Au3Pd [I4/mmm, no. 139], neutral v_Pd, supercell size: 32 atoms by PBEsol -> near-Fermi-level density of states (DOS, window half-width ≈ 0.4 eV) 0.331 states/eV per atom
BeGeAs2 [R3m, no. 160], Te_As (next to 1 Be and 3 Ge), 1 out of 14 by PBE+D3 -> near-Fermi-level density of states (DOS, window half-width ≈ 0.4 eV) 0.118 states/eV per atom
Nb2TaTiN4 [P3m1, no. 156], C_N (next to 3 Ta and 3 Ti), 6.25% C-doped, under +1.5% (0001) epitaxial strain by PBE -> near-Fermi-level density of states (DOS, window half-width ≈ 0.4 eV) 0.320 states/eV per atom
Si5Ge4Sn [R3m] by AM05 -> near-Fermi-level density of states (DOS, window half-width ≈ 0.4 eV) 0.096 states/eV per atom
γ-AlTi, Si_Al, 1 out of 16 by r2SCAN -> near-Fermi-level density of states (DOS, window half-width ≈ 0.4 eV) 0.760 states/eV per atom
ordered Hf0.75Ti0.25C [Cmmm, no. 65], Nb_Hf (site 2 of 2), 8.33% Nb-doped by PBE -> near-Fermi-level density of states (DOS, window half-width ≈ 0.4 eV) 0.165 states/eV per atom
CsCl-type AlRu, neutral v_Al, supercell size: 32 atoms by r²SCAN+SOC -> near-Fermi-level density of states (DOS, window half-width ≈ 0.4 eV) 0.805 states/eV per atom
fcc Au, Cu_Au, 1 out of 27 by PW91 (remark: doubtful) -> near-Fermi-level density of states (DOS, window half-width ≈ 0.4 eV) 0.230 states/eV per atom
SnCdAs2 [R-3m, no. 166] by PBEsol -> near-Fermi-level density of states (DOS, window half-width ≈ 0.4 eV) 0.502 states/eV per atom
Pd3CaO4 [Pm-3n, no. 223] by RPBE -> near-Fermi-level density of states (DOS, window half-width ≈ 0.4 eV) 0.191 states/eV per atom
Be [P63/mmc, no. 194] by PBEsol -> near-Fermi-level density of states (DOS, window half-width ≈ 0.4 eV) 0.066 states/eV per atom, ħω_p (directional average) 5.662 eV, ħω_p,ab 6.058 eV, intraband plasma frequency ωp (E ∥ c) 4.772 eV, ⟨ρλ⟩ (orientational average) 19.44 10⁻¹⁶ Ω m², ρ0λ within the basal plane 17.45 10⁻¹⁶ Ω m²
Cu2As [P4/nmm, no. 129], neutral N_i, supercell size: 24 atoms by PBE -> near-Fermi-level density of states (DOS, window half-width ≈ 0.4 eV) 0.324 states/eV per atom
Ni5Co4Fe3 [Pm, no. 6] by PBEsol -> near-Fermi-level density of states (DOS, window half-width ≈ 0.4 eV) 0.887 states/eV per atom, degree of spin polarisation around EF -44.00 %, highest spin magnetic moment among all atomic sites 2.681 Bohr magnetons
ordered PtS0.4Se1.6 [P1, no. 1], Cr_Pt (site 1 of 5), 1 out of 10 by rVV10 -> near-Fermi-level density of states (DOS, window half-width ≈ 0.4 eV) 0.225 states/eV per atom, degree of spin polarisation around EF 9.01 %, net spin magnetization integrated over the cell 2.815 Bohr magnetons, highest spin magnetic moment among all atomic sites 2.563 Bohr magnetons
Nb2HfSnS8 [P3m1, no. 156], neutral v_S (site 2 of 8), supercell size: 48 atoms by LDA -> near-Fermi-level density of states (DOS, window half-width ≈ 0.4 eV) 0.430 states/eV per atom
ZrTiH4 [C2/m], neutral C interstitial, 24-atom cell by r2SCAN -> near-Fermi-level density of states (DOS, window half-width ≈ 0.4 eV) 0.352 states/eV per atom
Nb2CP [P63/mmc, no. 194], Mo_Nb, 1 out of 16 by rSCAN -> near-Fermi-level density of states (DOS, window half-width ≈ 0.4 eV) 0.348 states/eV per atom
CsB3C5 [Amm2, no. 38] by LDA (remark: doubtful) -> near-Fermi-level density of states (DOS, window half-width ≈ 0.4 eV) 0.179 states/eV per atom
Ta4HfC5 [R-3m, no. 166], Ti_Hf, 1 out of 4 by PBEsol -> near-Fermi-level density of states (DOS, window half-width ≈ 0.4 eV) 0.289 states/eV per atom
Ti2TaNbO8 [Pm] by PBEsol (remark: doubtful) -> near-Fermi-level density of states (DOS, window half-width ≈ 0.4 eV) 0.458 states/eV per atom
LiInO [Cmmm, no. 65], Pb_In, at a (110) biaxial strain of -0.8% (ordered structure's axes), site fraction 1/8 by LDA -> near-Fermi-level density of states (DOS, window half-width ≈ 0.4 eV) 0.146 states/eV per atom
Al2CuNi [P4/mmm, no. 123] by LDA -> near-Fermi-level density of states (DOS, window half-width ≈ 0.4 eV) 0.225 states/eV per atom
NiTiZr2Si4 [Pm, no. 6], Ga_Si (10-fold site), 6.25% Ga-doped by PBE -> near-Fermi-level density of states (DOS, window half-width ≈ 0.4 eV) 0.527 states/eV per atom
TiTe2, Sb_Ti in a sheet, 25% Sb-doped by PBEsol -> near-Fermi-level density of states (DOS, window half-width ≈ 0.4 eV) 0.476 states/eV per atom
Cu3YBa2O8 [P4/mmm, no. 123], S_O (site 1 of 3), 12.5% S-doped by PBEsol -> near-Fermi-level density of states (DOS, window half-width ≈ 0.4 eV) 0.593 states/eV per atom
Ni4Pt3Fe3Mn2 [Pm, no. 6] by r2SCAN -> near-Fermi-level density of states (DOS, window half-width ≈ 0.4 eV) 0.718 states/eV per atom, degree of spin polarisation around EF -45.38 %, highest spin magnetic moment among all atomic sites 3.703 Bohr magnetons
IrMn2Ge [F-43m, no. 216] by PBEsol -> near-Fermi-level density of states (DOS, window half-width ≈ 0.4 eV) 0.706 states/eV per atom, degree of spin polarisation around EF 79.80 %, highest spin magnetic moment among all atomic sites 2.880 Bohr magnetons
Al2Ni3 [P4/mmm, no. 123] by PBEsol -> near-Fermi-level density of states (DOS, window half-width ≈ 0.4 eV) 0.659 states/eV per atom, degree of spin polarisation around EF -7.93 %, highest spin magnetic moment among all atomic sites 0.205 Bohr magnetons
ordered Hf0.6Zr0.4N [R-3m, no. 166], neutral v_N (site 1 of 3), supercell size: 30 atoms by r2SCAN -> near-Fermi-level density of states (DOS, window half-width ≈ 0.4 eV) 0.307 states/eV per atom
PtSnSe4 [P-3m1, no. 164], Bi_Se (next to 3 Sn), 1 out of 16 by PBE -> near-Fermi-level density of states (DOS, window half-width ≈ 0.4 eV) 0.298 states/eV per atom
HfZrTiN3 [I4mm] by revTPSS -> near-Fermi-level density of states (DOS, window half-width ≈ 0.4 eV) 0.355 states/eV per atom
CoNi2Al3 [P-3m1], neutral Ni-on-Al antisite (next to 2 Co and 6 Ni), 36-atom cell by r2SCAN -> near-Fermi-level density of states (DOS, window half-width ≈ 0.4 eV) 0.398 states/eV per atom, degree of spin polarisation around EF -21.17 %, net spin magnetization integrated over the cell 10.04 Bohr magnetons, highest spin magnetic moment among all atomic sites 1.271 Bohr magnetons